[RPBE//rev-vdW-DF2] the reaction Ru(PhEt)(chd)* → Ru(cyclo[C(CH2CH2)CHCHCHCHCH])(chd)* + H* on Ru(10-15) precovered with 1.2 PhEt per nm², 1.69 nm² cell, PhEt: ethylbenzene, chd: 1,3-cyclohexadiene: saddle-point energy with respect to the gaseous reactant = -0.36 eV, difference in gas-referenced transition-state energy between the covered and clean surfaces (covered − clean) = 1.44 eV